First-principles data

Within r²SCAN+D3(BJ)+SOC, a Li dopant on a W site (Li_W) in beta-tungsten diphosphide (1 out of 12) (remark: doubtful: it includes the strain energy of another functional's geometry) is found to have a substitutional energy of 1.46 eV.

A Sn dopant on an In site (Sn_In) (site 2 of 5) in Al2In5PAs6 [Imm2, orthorhombic] (1 out of 10) was studied in PBEsol, where its substitutional energy equals 0.91 eV.